DFT results

Formula	System	Method	Remark	Result
α-Al₂O₃	manganese substitutional on aluminum, overall spin moment 3 μB when the defect charge is +1, 4 μB when it is 0	r2SCAN	a lower electronic state was found; such values missed their lab check	Franck–Condon shift d_FC in charge state +1, from the geometry of charge state 0 1.30 eV; Huang–Rhys S of the final charge state +1 after a vertical transition at the geometry of charge state 0 17; effective harmonic phonon energy of the q = +1 potential energy curve in the +1/0 configuration coordinate diagram 66 meV; Franck–Condon shift d_FC in charge state 0, from the geometry of charge state +1 1.44 eV; Huang–Rhys S of the final charge state 0 after a vertical transition at the geometry of charge state +1 20; effective harmonic phonon energy of the q = 0 potential energy curve in the +1/0 configuration coordinate diagram 66 meV
baddeleyite-type HfO₂	hydrogen interstitial defect neighboring a native oxygen interstitial, μ_tot(q = +2) = 1 μB, μ_tot(q = +1) = 0 μB, q = +1 in a metastable atomic configuration	r2SCAN	the pair isn't bound at some charges; one vibration describes it poorly; one charge is only metastable; such values missed their lab check	effective harmonic phonon energy of the q = +2 potential energy curve in the +2/+1 configuration coordinate diagram 24 meV; Huang–Rhys S of the final charge state +1 after a vertical transition at the geometry of charge state +2 44; effective harmonic phonon energy of the q = +1 potential energy curve in the +2/+1 configuration coordinate diagram 30 meV; emission linewidth at 0 K for electron capture by the +2 charge state 0.38 eV
monoclinic ZrO₂	lanthanum substitutional on zirconium, charge +2, spin 3/2, about C1 symmetry, nucleus: O with 1 O at 2.10 Å and 4 Zr at 2.22 to 2.45 Å, 8.09 Å from the atom with the most spin	PBEsol on HSE06 geometries	a lower, rearranged state exists	¹⁷O isotropic hyperfine coupling constant -17.0 MHz; electron–nuclear dipolar coupling constant T for ¹⁷O (A∥ = A_iso + 2T) -20.4 MHz; C_Q(¹⁷O) -5.79 MHz; Voronoi spin population of the atom 0.394 electrons
clean Mo(110)	band of the bend of CH bonded to two C and Ru (the 2nd highest in wavenumber of 6 such; one mode per cell) at the reacting site after the step RuCp2 → Ru(C5H5)* + C5H5*, 1.1 nm² per periodic cell	PBEsol	such values missed their lab check in r2SCAN+rVV10; the product may have lower forms	vibrational frequency in the harmonic approximation 1225 cm-1